Calculated properties

SOGGA11 run on SnNbTi2 (P4/mmm, tetragonal) finished: electronic density of states near the Fermi level (within about 0.2 eV) = 0.775 states/eV per atom, average vF = 3.388 10⁵ m/s
DFT (r2SCAN) run on TiGe2 (I4/mmm, tetragonal) finished: E_f = -0.21 eV per atom
DFT-PBEsol run on Al2Nb3 (P4/mbm, tetragonal) finished: mass density = 6.576 g/cm³, mean nearest-neighbor separation = 2.589 Å, length of lattice vector a = 6.960 Å, length of lattice vector c = 3.469 Å, average first-shell bond length around the Al site = 2.481 Å
DFT (r2SCAN) run on MoInO4F (C2/m, monoclinic) (remark: doubtful: two programs disagree under PBEsol) finished: lowest ω_opt(Γ) (< 0 if imaginary) = 11.52 cm^-1
HSE06+D3 run on Al2Mg2S3Te2 (P-3m1, trigonal) finished: length of lattice vector a = 3.928 Å, length of lattice vector c = 16.12 Å, mass density = 3.499 g/cm³, mean nearest-neighbor separation = 2.418 Å
optB88-vdW run on Ga5NAs4 (I-4) (remark: doubtful: the gap is so narrow that the bands may be inverted) finished: me* = 0.02 m₀
DFT (r2SCAN) run on In2Si2O7 (C2/m, monoclinic), uniaxially strained by -2.4% along [010], zero transverse strain finished: lowest ω_opt(Γ) (< 0 if imaginary) = 109.8 cm^-1, relative permittivity εr (electronic contribution, averaged over directions) = 3.208, zero-frequency electronic refractive index (directional average) = 1.791
r2SCAN+SOC run on IrBaCsH6 (F-43m, cubic) finished: volume per atom = 16.3 A^3/atom
DFT-PBEsol run on ZrPS (P4/nmm, tetragonal) finished: electronic density of states near the Fermi level (within about 0.2 eV) = 0.327 states/eV per atom, ħω_p (directional average) = 4.937 eV, unscreened plasma energy in the basal plane = 5.830 eV, intraband plasma frequency ωp (E ∥ c) = 2.268 eV, ρ0λ averaged over transport directions = 14.80 10⁻¹⁶ Ω m², product of resistivity and electron mean free path in the ab plane = 10.95 10⁻¹⁶ Ω m²
PET-OMat-S (machine-learned potential) run on Sn4V3Ta (Amm2, orthorhombic) finished: E_f = 0.02 eV per atom
DFT (r2SCAN) run on Au4Ca3SrSb4 (Fmm2, orthorhombic) finished: volume per atom = 26.9 A^3/atom
optB88-vdW run on Cu3Au (R-3m, rhombohedral) finished: theoretical E_gap = 0.00 eV [measured: Cu3Au (Fm-3m): band gap 0 eV (a metal, no gap)]